{"compound": "c-elemental silicon", "system": "Rh_i, charge +1, spin 1, about Td symmetry, nucleus: Si with 4 Si at 2.36 Å, 6.08 Å from the atom with the most spin, mean of 24 alike", "method": "r2SCAN on HSE06 geometries", "net spin on the atom (in its Voronoi cell) [electrons]": 0.006}
{"compound": "isolated Pt atom on suspended defect-free single-layer 2H-WSe2, strained 2% biaxially in tension", "method": "rev-vdW-DF2 on r2SCAN+rVV10 geometries", "remark": "the same calculation in r2SCAN+rVV10 missed its lab check", "binding energy (at its deepest site, against the free atom, positive if bound) [eV]": 2.84}